- La2Mg4CoRh (Amm2): r2SCAN shear modulus 21.7 GPa, modulus of elasticity 56.9 GPa, lateral contraction ratio ν 0.31, density 4.82 g/cm³, bulk modulus under hydrostatic loading 50.6 GPa, A^U 3.5
- Ca2MnIr4Si3 (P-4m2): r2SCAN elastic tensor component C11 246 GPa, elastic tensor component C12 108 GPa, elastic tensor component C13 124 GPa, elastic tensor component C33 229 GPa, elastic tensor component C44 59.0 GPa, elastic tensor component C66 85.2 GPa
- Rb6AgCl5 (C2/m): r2SCAN+rVV10 effective mass mn* for electrons 11° away from [101] 0.94 mₑ, effective mass mn* for electrons 11° away from [10−1] 1.3 mₑ, electron effective mass me* along the b direction 1.3 mₑ
- ZnBrCl (Cmc21): r2SCAN+rVV10 shifted to the HSE06 gap real part of the refractive index for E ∥ a at 589 nm 1.87, RI at 589 nm (along b) 1.84, n (E ∥ c, λ = 589 nm) 1.81
- Li4CoO4 (P-1): r2SCAN+U distance between the nearest cobalt and oxygen atoms 1.77 Å, distance between the nearest lithium and oxygen atoms 1.94 Å
- RbNa2AcI6 (R3): r2SCAN+rVV10 mean atomic volume 43.9 Å³ per atom
- Pt4Si (P4/nmm): r2SCAN shear modulus 72.2 GPa, modulus of elasticity 197 GPa, lateral contraction ratio ν 0.36, density 17.5 g/cm³, bulk modulus under hydrostatic loading 242 GPa, A^U 0.66
- Sr12MgAu5 (Immm): r2SCAN magnetic polarization J 0.003 T, degree of spin polarisation at the Fermi energy 13 %
- BaAg2Au2 (I4/mmm): r2SCAN C_abs/V of a small sphere in water (400–700 nm) 35 μm²/μm³, C_abs/V of a small sphere in water (700–1350 nm) 8.4 μm²/μm³
- CdRuF6 (R-3): r2SCAN shifted to the HSE06 gap long-wavelength refractive index 1.67, electronic dielectric constant 2.77, index of refraction n for 589 nm light 1.72, optical birefringence (λ → ∞) 0.032, 589 nm birefringence 0.046, threshold energy for direct absorption of 1 per micrometer 2.40 eV
- VNi12Si3 (P4/mmm): r2SCAN free-carrier plasma frequency 2.03 eV, root-mean-square Fermi velocity 2.39 ×10⁵ m/s, ρ0 × λ 30.0 ×10⁻¹⁶ Ω m², ħω_p,min 1.25 eV, maximum plasma frequency 2.32 eV, resistivity–mean free path product along the best axis 22.7 ×10⁻¹⁶ Ω m²
- Sr2Au3Sn (Imm2): r2SCAN average Bader volume per Sr atom 20.3 Å^3, average Bader volume per Au atom 31.5 Å^3, average Bader volume per Sn atom 31.6 Å^3
- Er2ReB6 (Pbam): r2SCAN mean Bader charge on erbium atoms 1.64 e, mean Bader charge on rhenium atoms 0.24 e, mean Bader charge on boron atoms -0.59 e
- Hf3Pd2Al7 (R-3m): r2SCAN (remark: metallic, and in good metals electrons carry most of the heat) B/G ratio 1.53, P-wave velocity VP 5.76 km/s, shear wave velocity 3.41 km/s, average sound speed v_avg 3.77 km/s, θD 441 K, glass limit of κ_lat 1.1 W m⁻¹ K⁻¹
- TbPtGe (Pnma): r2SCAN Vzz(Ge) 6.87 ×10²¹ V/m², asymmetry parameter of the electric field gradient at Ge 0.11, magnitude of CQ(Ge) 32.6 MHz, highest-frequency Ge NQR line 5.42 MHz
- YCuSb2 (P4/nmm): r2SCAN 4d-projected electron count per Y site in the occupied bands 2.2, EF-referenced center of mass of the occupied Y 4d partial DOS -2.82 eV, 3d-projected electron count per Cu site in the occupied bands 9.8, EF-referenced center of mass of the occupied Cu 3d partial DOS -3.22 eV, 5s-projected electron count per Sb site in the occupied bands 1.6, EF-referenced center of mass of the occupied Sb 5s partial DOS -9.69 eV
- CaCu2F8 (I422): HSE06 calculated smallest direct band-gap energy Eg,dir 4.00 eV, calculated band gap with SOC 3.84 eV
- LaAgAl2Si (I4mm): r2SCAN perceptual lightness L* 78, color coordinate a* 3, CIELAB yellow-blue coordinate b* -3, C* 4
- C11H20AuClN4O (P-1): r2SCAN+rVV10 magnitude of CQ(Cl) 4.47 MHz, highest-frequency Cl NQR line 2.24 MHz
- Gd3AmS6 (P21/m): r2SCAN distance between the nearest gadolinium and sulfur atoms 2.69 Å, distance between the nearest americium and sulfur atoms 2.86 Å
- Ta3RhBe8 (P3m1): r2SCAN mean atomic volume 10.9 Å³ per atom
- RbLiCe2Se4 (Cmcm): r2SCAN+rVV10 mean Bader charge on rubidium atoms 0.81 e, mean Bader charge on lithium atoms 0.87 e, mean Bader charge on cerium atoms 1.81 e, mean Bader charge on selenium atoms -1.32 e
- CrI3 (R-3): r2SCAN+U+rVV10 net spin moment 0.75 μB per atom [experiment: saturation moment per atom 0.775 μB (BiI3 type)]
- CeHgV2O8 (I-4m2): HSE06 calculated smallest direct band-gap energy Eg,dir 3.19 eV, calculated band gap with SOC 3.01 eV, calculated smallest same-k valence-to-conduction gap with SOC 3.04 eV
- Mn2VSe4 (C2/m): r2SCAN Vzz(Mn) -0.38 ×10²¹ V/m², asymmetry parameter of the electric field gradient at Mn 0.14, magnitude of CQ(Mn) 3.04 MHz, highest-frequency Mn NQR line 0.907 MHz, Vzz(V) 1.84 ×10²¹ V/m², asymmetry parameter of the electric field gradient at V 0.60
- CsAs2Se4 (P-1): r2SCAN+rVV10 splitting of the top two valence bands 0.23 eV
- Chevrel phase HoMo6S8: r2SCAN C_abs/V of a small sphere in water (400–700 nm) 8.0 μm²/μm³, C_abs/V of a small sphere in water (700–1350 nm) 1.1 μm²/μm³
- NaCu(SO4)F (C2/c): r2SCAN conduction-band effective mass 34.00 mₑ
- Ir(SO4)2 (C2/m): HSE06 max. abs. magnetic moment per Ir atom (within atomic spheres) 0.51 μB
- BaCaHgBi2 (Cmc21): r2SCAN+rVV10 total DOS at the Fermi energy calculated with SOC 0.03 per eV per atom
- TiFe2Co (F-43m): r2SCAN λ at the reflectance dip 410 nm, reflectivity at the dip wavelength 51 %
- KIr4O8 (I4/m): HSE06 calculated Eg (one spin channel) 3.07 eV